Computed values

At the transition-state theory on r2SCAN+rVV10 level, the reaction O-SiH2(NHtBu)* + H2O → O-SiH2(OH)* + tBuNH2 (co-reactant's ligand exchange; following O-H* + SiH2(NHtBu)2 → O-SiH2(NHtBu)* + tBuNH2; the grafted Si is bonded to one O of the surface) on amorphous SiO₂ with 4.1 OH/nm² (1.45 nm² simulation cell) (remark: this method missed its lab check on barriers; a higher saddle may lie on the way; one patch of a glass that a learned potential made) shows a log10(rate/s⁻¹) per free site from the gas at 1 Torr, 300 °C of 4.9, a log10(rate/s⁻¹) per free site from the gas at 1 Torr, 400 °C of 4.6, a log10 k (s⁻¹) for barrier crossing from the adsorbed state, 100 °C of 10.7, a log10 k (s⁻¹) for barrier crossing from the adsorbed state, 200 °C of 11.2, a log10 k (s⁻¹) for barrier crossing from the adsorbed state, 300 °C of 11.5 and a log10 k (s⁻¹) for barrier crossing from the adsorbed state, 400 °C of 11.8.
According to transition-state theory on HSE06-D3(BJ)//r2SCAN+rVV10 with a CCSD(T) cluster correction, the reaction Si-H* + TiCl4 → Si-TiCl3* + HCl (ligand exchange on a hydrogen-ended surface) on (2×1)-reconstructed Si₀.₅Ge₀.₅(100) surface with each dimer atom capped by a single hydrogen atom (1.22 nm² simulation cell) (remark: not checked against measurements; one random arrangement of the alloy) has a log10(rate/s⁻¹) per free site from the gas at 1 Torr, 100 °C of -12.9, a log10(rate/s⁻¹) per free site from the gas at 1 Torr, 200 °C of -9.7, a log10(rate/s⁻¹) per free site from the gas at 1 Torr, 300 °C of -7.7, a log10(rate/s⁻¹) per free site from the gas at 1 Torr, 400 °C of -6.2, a log10 k (s⁻¹) for barrier crossing from the adsorbed state, 100 °C of -8.6 and a log10 k (s⁻¹) for barrier crossing from the adsorbed state, 200 °C of -4.0.
According to transition-state theory on ωB97M-V//r2SCAN+rVV10 with a CCSD(T) cluster correction, the reaction N-H* + AlMe2Cl → N-AlMeCl* + CH4 (first ligand exchange) on β-Si3N4(0001) with 6.0 NH2 and 6.0 NH per nm² (1.50 nm² cell) (remark: r2SCAN+rVV10 missed its lab check on barriers) has a log10(rate/s⁻¹) per free site from the gas at 1 Torr, 400 °C of 1.1, a log10 k (s⁻¹) for barrier crossing from the adsorbed state, 100 °C of -6.8, a log10 k (s⁻¹) for barrier crossing from the adsorbed state, 200 °C of -2.6, a log10 k (s⁻¹) for barrier crossing from the adsorbed state, 300 °C of 0.1 and a log10 k (s⁻¹) for barrier crossing from the adsorbed state, 400 °C of 2.0.
At the transition-state theory on HSE06-D3(BJ)//r2SCAN+rVV10 with a ωB97M-V cluster correction level, the reaction Si2H6(g) → SiH3* + SiH3* (dissociative adsorption) at two bonded surface atoms (bare Ge and bare Ge) on otherwise H-covered Ge(110) (1.36 nm² cell) (remark: r2SCAN+rVV10 missed its lab check on barriers) shows a log10(rate/s⁻¹) per free site from the gas at 1 Torr, 300 °C of -2.9, a log10(rate/s⁻¹) per free site from the gas at 1 Torr, 400 °C of -2.3, a log10(rate/s⁻¹) per free site from the gas at 1 Torr, 500 °C of -1.8, a log10 k (s⁻¹) for barrier crossing from the adsorbed state, 300 °C of 3.5, a log10 k (s⁻¹) for barrier crossing from the adsorbed state, 400 °C of 4.7 and a log10 k (s⁻¹) for barrier crossing from the adsorbed state, 500 °C of 5.5.
At the transition-state theory on ωB97M-V//r2SCAN+rVV10 level, the etch step (*Si)2(*SiH)SiH + MeOH(g) → (*Si)2(*SiH)Si(OCH3) + H2(g) (MeOH replacing H) on silicon (100)-(2×1) with a single hydrogen on each dimer atom (in-plane supercell area: 1.18 nm2) (remark: r2SCAN+rVV10 missed its lab check on barriers) shows a log10(rate/s⁻¹) per free site, from the gas at 1 Torr and 25 °C of -19.7, a log10(rate/s⁻¹) per free site, from the gas at 1 Torr and 250 °C of -10.6, a log10(rate/s⁻¹) per free site, from the gas at 1 Torr and 600 °C of -5.6, a log10 k (k in s⁻¹) at 25 °C, starting from the adsorbed state of -14.4, a log10 k (k in s⁻¹) at 250 °C, starting from the adsorbed state of -3.3 and a log10 k (k in s⁻¹) at 600 °C, starting from the adsorbed state of 2.6.
According to transition-state theory on HSE06-D3(BJ)//r2SCAN+rVV10, the ligand transfer O* + MoF6 → O-MoF5* + F*, which hands F to a top Mo atom (originally bonded to 6 O) on bare alpha-MoO₃(010) (in-plane supercell area: 1.29 nm2) (remark: not checked against measurements; a higher saddle may lie on the way; a lower path may exist; the slab may be too thin) has a log10(rate/s⁻¹) per free site, from the gas at 1 Torr and 150 °C of -9.7, a log10(rate/s⁻¹) per free site, from the gas at 1 Torr and 250 °C of -7.7, a log10(rate/s⁻¹) per free site, from the gas at 1 Torr and 350 °C of -6.3, a log10 k (k in s⁻¹) at 150 °C, starting from the adsorbed state of -2.4, a log10 k (k in s⁻¹) at 250 °C, starting from the adsorbed state of 0.2 and a log10 k (k in s⁻¹) at 350 °C, starting from the adsorbed state of 2.0.
At the transition-state theory on ωB97M-V//r2SCAN+rVV10 with a CCSD(T) cluster correction level, the reaction SiHCl(g) + H* → SiH2Cl* (insertion in a surface bond) at a surface C atom on H-passivated 4H-SiC(0001̄) (0.98 nm² simulation cell) (remark: not checked against measurements) shows a log10(rate/s⁻¹) per free site from the gas at 1 Torr, 1100 °C of -0.8, a log10(rate/s⁻¹) per free site from the gas at 1 Torr, 1350 °C of -0.3 and a log10(rate/s⁻¹) per free site from the gas at 1 Torr, 1600 °C of 0.2.